Simulation summary

formula; space group; functional; result
BaCaZn2Ag2; P-3m1, No. 164; r2SCAN; "density of states within about 0.2 eV of the Fermi level 0.604 states/eV per atom; Drude plasma energy (mean over directions) 4.506 eV; Drude plasma energy (in the basal plane) 5.266 eV; resistivity times mean free path, ρλ (mean over directions) 15.84 10⁻¹⁶ Ω m²; resistivity times mean free path, ρλ (in the basal plane) 12.22 10⁻¹⁶ Ω m²"
CaAlSi; Cmcm, No. 63; PBEsol; "density of states within about 0.2 eV of the Fermi level 0.459 states/eV per atom; shear modulus (Hill average) 42.66 GPa; Young's modulus (Hill average) 105.1 GPa; Drude plasma energy (mean over directions) 4.542 eV; resistivity times mean free path, ρλ (mean over directions) 15.07 10⁻¹⁶ Ω m²; Poisson's ratio (Hill average) 0.232"
rock-salt hafnium mononitride; Fm-3m, No. 225; LDA; "density of states within about 0.2 eV of the Fermi level 0.291 states/eV per atom; mean Fermi velocity 11.27 10⁵ m/s"
SnGe7; I-42m, No. 121; GFN1-xTB (tight binding); density of states within about 0.2 eV of the Fermi level 0.023 states/eV per atom
LaRuSi; P4/nmm; SCAN; density of states within about 0.2 eV of the Fermi level 0.699 states/eV per atom
NbPd2; I4/mmm, No. 139; PBEsol; "density of states within about 0.2 eV of the Fermi level 0.707 states/eV per atom; mean Fermi velocity 3.331 10⁵ m/s; Drude plasma energy (mean over directions) 4.330 eV; Drude plasma energy (in the basal plane) 4.249 eV; Drude plasma energy (along c) 4.487 eV; resistivity times mean free path, ρλ (mean over directions) 12.00 10⁻¹⁶ Ω m²"
TiNiCuAl; F-43m, No. 216; PBEsol; "density of states within about 0.2 eV of the Fermi level 0.506 states/eV per atom; mean Fermi velocity 3.136 10⁵ m/s; shear modulus (Hill average) 68.13 GPa; Young's modulus (Hill average) 179.5 GPa; elastic constant C11 209.1 GPa; elastic constant C12 141.5 GPa"
Ag2CuAl; P4mm, No. 99; LDA; "density of states within about 0.2 eV of the Fermi level 0.254 states/eV per atom; mean Fermi velocity 9.507 10⁵ m/s"